Simulation summary

mBJ predicts that tetragonal AuSbO4 in I-4, #82 (remark: doubtful) has a directionally averaged hole effective mass (harmonic mean) of 3.073 m₀. PBEsol gives ScCdPt2In2 in P-4m2 a bulk modulus of 104 GPa. PBEsol predicts that tetragonal ZrTaRu2 in P4/mmm, #123 has a formation energy per atom of -0.5 eV per atom. PBEsol+DMFT gives hexagonal Ni3InSn2 in P6/mmm, #191 a long-time d-shell moment in the paramagnet (maximum over sites) of 0.032 μB, a largest instantaneous d-shell moment m_inst of 0.959 μB and a quasiparticle mass renormalisation of 1.233. PBEsol predicts that Mg2ZnCdO4 in I-4 has an average volume per atom of 13 Å³ per atom. PET-MAD-S 1.6 (machine-learned potential) gives rhombohedral Ra4As3PH4 in R3m, #160 an average volume per atom of 27 Å³ per atom. GW (G0W0 from r2SCAN) predicts that orthorhombic BaCaCdSb2 in Cmc21, #36 has a calculated direct band gap of 1.201 eV. PET-OMat-S+D3(BJ) (machine-learned potential) gives 2H-WSe2 in P63/mmc (+2.25% biaxial strain in the (0001) plane, other dimensions held) a lowest ω_opt(Γ) (< 0 if imaginary) of 19.41 cm^-1. optB88-vdW predicts that orthorhombic Ba2PtAu in Amm2, #38 (under 1.5 GPa) has a density of states within about 0.2 eV of the Fermi energy of 0.512 states/eV per atom and a mean Fermi velocity ⟨v_F⟩ of 5.524 10⁵ m/s. MACE-MPA-0 (machine-learned potential) gives Pt4AlGa3Ge4 in P-43m a formation energy per atom of -0.5 eV per atom. rVV10 predicts that L12 FeCu3 (remark: not the ground state) has a net spin moment of 0.6 μB/atom. LDA predicts that rhombohedral Pb7Si in R3m, #160 has a stiffness matrix element C33 of 66.27 GPa, a stiffness matrix element C44 of 14.85 GPa, a Poisson's ratio (Voigt–Reuss–Hill average) of 0.315, a longitudinal sound velocity v_l (polycrystalline) of 2.602 km/s, a polycrystalline transverse sound velocity of 1.352 km/s and a Debye temperature from elastic constants of 138.0 K. HSE06 gives orthorhombic Ti2MoAl5 in Pmm2, #25 (remark: without LO-TO splitting) a highest-frequency Γ mode without LO–TO splitting of 371 cm^-1. HSE06 gives rhombohedral CaMnF6 in R-3, #148 (-3% uniaxial deformation along [0001]) a calculated electronic band gap of 5.6 eV. PBEsol gives trigonal Cd2HgZn3S6 in P3m1, #156 (-2% isotropic strain within the (10-10) plane) a lowest ω_opt(Γ) (< 0 if imaginary) of 21.32 cm^-1. HSE06 gives rhombohedral ordered Mg1.5Zn0.5GeO4 in R-3m, #166 (remark: doubtful) a directionally averaged hole effective mass (harmonic mean) of 1.391 m₀.